With PET-OMAD-S (machine-learned potential), we obtain for SrCuSeF in P4/nmm (constrained to the SrCuSF lattice) (remark: without LO-TO splitting) an ω_max(Γ) of 335 cm⁻¹.
Calculations on Te2Se in P6_3mc with LDA (remark: without LO-TO splitting) yield an ω_max(Γ) of 199 cm⁻¹.
With MACE-MPA-0 (machine-learned potential), we obtain for SrMgGa2 in Fm-3m (remark: without LO-TO splitting) an ω_max(Γ) of 159 cm⁻¹.
With HSE06, we obtain for ZnCd4S2Se3 in R3m (+1% biaxial strain in the (0001) plane) (remark: without LO-TO splitting) an ω_max(Γ) of 293 cm⁻¹.
With r²SCAN, we obtain for VCo3Zn2 in P4/mmm (remark: without LO-TO splitting) an ω_max(Γ) of 303 cm⁻¹.
With SevenNet-0 (machine-learned potential), we obtain for La2FeAlO6 in I4/m (biaxially strained by -1.5% in the (001) plane) (remark: not the ground state; without LO-TO splitting) an ω_max(Γ) of 684 cm⁻¹.
Calculations on Ag2HgGaF6 in C2/m with HSE06 (remark: doubtful: it relaxed to a cell whose proportions differ from the given one's by over 8%; without LO-TO splitting) yield an ω_max(Γ) of 529 cm⁻¹.
With GGA-PBEsol, we obtain for TiIrRhPt in Pmmm (uniaxial [100] strain of +3%, laterally clamped) (remark: without LO-TO splitting) an ω_max(Γ) of 211 cm⁻¹.